DFT results

compound, space group, system, functional, result
CsNaFeO₃, C2/c, -, r2SCAN+U, crystallographic density Dx 4.68 g cm⁻³; E_compound − E_competing phases 42 meV atom⁻¹
YRh₂PtGa₂, Cmmm, -, DFT (r2SCAN), E_f -0.91 eV per atom
CsSrBi, P4/nmm, -, r2SCAN+rVV10, calculated minimum vertical gap between the valence and conduction bands 1.30 eV
CoCrF₆, P-1, start: HSE06, G0W0@HSE06, "G0W0 quasiparticle band gap with an HSE06 starting point 3.87 eV; smallest direct QP gap between same-spin bands from one-shot GW on HSE06 3.90 eV; splitting between majority- and minority-spin conduction band edges in HSE06-based G0W0 4.01 eV; VBM spin splitting (G0W0, HSE06 starting point) 2.03 eV"